DFT results

monoclinic F$_6$InPd (P2$_1$/c) was studied in PBEsol+DMFT, where its calculated bandgap equals 0.0 eV. monoclinic Pb$_4$S$_3$Se$_2$Te$_3$Zn$_4$ (Pm) (keeping the Pb$_4$Sn$_4$Se$_2$Te$_3$S$_3$ lattice) was studied in r2SCANh (remark: doubtful: a control may not isolate what it is meant to, or may not be quite as described), where its calculated bandgap equals 1.2 eV. triclinic C$_{14}$N$_2$H$_6$SeS (P1) (at 1.5 GPa) was studied in ωB97X, where its calculated bandgap equals 6.6 eV. orthorhombic Ge$_4$HfV$_6$Zr (Amm2) (+2.4% (001) biaxial strain) was studied in HISS, where its calculated bandgap equals 0.0 eV. monoclinic S$_2$Y (P2$_1$/c) was studied in r2SCANh, where its calculated bandgap equals 1.2 eV. monoclinic C$_8$H$_{18}$N$_2$O$_4$ (C2/m) (at 1.5 GPa) was studied in HSE12, where its calculated bandgap equals 7.2 eV. tetragonal BiLa$_4$S$_4$Sb (P4/mmm) was studied in HSE, where its calculated bandgap equals 0.0 eV. triclinic C$_8$H$_{12}$N$_4$ (P$\bar{1}$) (+2.4% strain along the [001] axis, no transverse cell relaxation) was studied in SCAN0, where its calculated bandgap equals 5.9 eV. Within r2SCAN+rVV10, Mg2ScTaO6 (R3) is found to have a calculated bandgap of 4.9 eV. Within GGA-PBEsol, Mg2Ge2P3As (Pm) (-2% uniaxial strain along [001]) is found to have a calculated bandgap of 0.0 eV. Within DFT-LDA, TiMo2S8 (P-3m1) (at 2 GPa) (remark: doubtful: the gap is so narrow that the bands may be crossed or inverted) is found to have a calculated bandgap of 0.1 eV. triclinic C$_5$H$_{10}$N$_2$O$_7$P$_2$ (P$\bar{1}$) was studied in HSE06+D3, where its calculated bandgap equals 6.2 eV.